Simulation summary

SiP (P-3m1, No. 164), under biaxial strain of +0.5% in the (0001) plane
functional: r2SCAN+D3(BJ)
strain along the (0001) plane normal: -0.446 %

AlB2-type Zn2Sc, under biaxial strain of -2% in the (0001) plane
functional: r2SCAN
strain along the (0001) plane normal: 1.560 %

ordered Cs1.5Na0.5Mo0.5W0.5O4 (P3m1, No. 156), under biaxial strain of -0.5% in the (0001) plane
functional: r2SCAN
strain along the (0001) plane normal: 0.128 %

NiSe2 (P-3m1), -2.4% biaxial strain in the (0001) plane
functional: r2SCAN+D3(BJ)
strain along the (0001) plane normal: 3.302 %

ZnAlAsS (R3m), -2.4% biaxial strain in the (0001) plane
functional: r2SCAN
strain along the (0001) plane normal: 1.276 %

ordered PtS0.5Se1.25Te0.25 (P3m1, No. 156), under biaxial strain of +1.5% in the (0001) plane
functional: r2SCAN+D3(BJ)
strain along the (0001) plane normal: -3.018 %

CdAlSbSe (R3m), -2.4% biaxial strain in the (0001) plane
functional: r2SCAN
strain along the (0001) plane normal: 1.574 %

ordered W0.75Mo0.25S0.5Se1.5 (P3m1, No. 156), under biaxial strain of +0.75% in the (0001) plane
functional: r2SCAN+D3(BJ)
strain along the (0001) plane normal: -0.305 %

gamma-InSe (R3m, No. 160), under biaxial strain of -1.2% in the (0001) plane
functional: r2SCAN+D3(BJ)
strain along the (0001) plane normal: 0.893 %

Rh3La2Ge (R-3m, No. 166), under biaxial strain of -3% in the (0001) plane
functional: r2SCAN
strain along the (0001) plane normal: 2.582 %

ordered Sc0.5In0.25Al0.25N (R3m, No. 160), under biaxial strain of +2.25% in the (0001) plane
functional: r2SCAN
strain along the (0001) plane normal: -0.935 %

Zr3SnSTe7 (P3m1, No. 156), under biaxial strain of -2.4% in the (0001) plane
functional: r2SCAN+rVV10
strain along the (0001) plane normal: 1.510 %